DFT results

Compound  Space group  Theory  Result
PuZn₂CsBr₈  R3̄  r2SCAN+U  μ$_{0M}$ 0.14 T
Rb$_{3}$TiCl$_{6}$  #2  r2SCAN+U+rVV10  μ$_{0M}$ 0.038 T
Sc$_{2}$Mg  #164  DFT (r2SCAN)  μ$_{0M}$ 0.21 T; spin polarization at the Fermi level -31 %
VRuPt$_{2}$  #123  DFT (r2SCAN)  μ$_{0M}$ 0.086 T; spin polarization at the Fermi level 26 %
CsBa2NpI8  P2/m  r2SCAN+U  μ$_{0M}$ 0.072 T
Sc$_{8}$Ti  #139  DFT (r2SCAN)  μ$_{0M}$ 0.076 T; spin polarization at the Fermi level 26 %
Rb$_{2}$Sc$_{2}$PaS$_{6}$  #12  r2SCAN+rVV10  μ$_{0M}$ 0.039 T
CeY$_{2}$PuSe$_{4}$  #10  DFT (r2SCAN)  μ$_{0M}$ 0.41 T; spin polarization at the Fermi level 36 %
La$_{3}$Ga$_{3}$Si  #44  DFT (r2SCAN)  μ$_{0M}$ 0.068 T; spin polarization at the Fermi level 32 %
Hf4MnPd15  P4/mmm  DFT (r2SCAN)  μ$_{0M}$ 0.17 T; spin polarization at the Fermi level 19 %
Eu$_{2}$Mg(BO$_{3}$)$_{2}$  #12  DFT (r2SCAN)  μ$_{0M}$ 1.32 T
NbV$_{3}$Se$_{2}$S$_{6}$  #25  r2SCAN+rVV10  μ$_{0M}$ 0.001 T; spin polarization at the Fermi level 64 %
Ba$_{2}$FeV$_{2}$O$_{9}$  #11  r2SCAN+U  μ$_{0M}$ 0.22 T
TaNiRh$_{2}$  #123  DFT (r2SCAN)  μ$_{0M}$ 0.14 T; spin polarization at the Fermi level -55 %
NaAmGeO4  Pnma  DFT (r2SCAN)  μ$_{0M}$ 0.68 T
C$_{7}$H$_{10}$CuO$_{10}$  #2  r2SCAN+rVV10  μ$_{0M}$ 0.048 T